| Formula | System | Functional | Remark | Isotropic ⁶⁹Ga hyperfine coupling [MHz] | Principal ⁶⁹Ga hyperfine value (smallest in size) [MHz] | Principal ⁶⁹Ga hyperfine value (middle in size) [MHz] | Principal ⁶⁹Ga hyperfine value (largest in size) [MHz] |
|---|---|---|---|---|---|---|---|
| amorphous In-Ga-O with In:Ga = 1:5 | Ga atom (neighbours O at 1.86, 1.88, 1.90, 1.97 and 2.00 Å; nearest metal Ga at 2.85 Å; 5.46 Å from the defect) at an O vacancy (charge +1; the missing O was bonded to 1 In and 2 Ga; nearest metals In at 2.1 Å, Ga at 2.2 Å, Ga at 2.4 Å, Ga at 2.8 Å and Ga at 2.8 Å) | LAK on r2SCAN geometries | not checked against measurements; a learned potential made the glass; the isotropic part lacks core polarization; this form is never the stable one in HSE06 | 43.1 | 40.7 | 41.0 | 47.5 |
| amorphous Ga-Zn-O with Ga:Zn = 1:2 | Ga atom (neighbours O at 1.87, 1.89 and 1.90 Å; nearest metal Zn at 2.77 Å; 1.71 Å from the defect) with the most spin in its sphere at an O vacancy holding one H (charge 0; as H on metal; the missing O was bonded to 2 Ga and 1 Zn; nearest metals Ga at 1.7 Å, Ga at 2.0 Å, Zn at 2.1 Å, Zn at 2.5 Å and Zn at 3.4 Å) | HSE06 on r2SCAN geometries | not checked against measurements; a learned potential made the glass; this method's Ga and In couplings were 30 to 70% too small in two measured radicals; the isotropic part lacks core polarization; this form is never the stable one in HSE06 | 2217 | 2151 | 2151 | 2350 |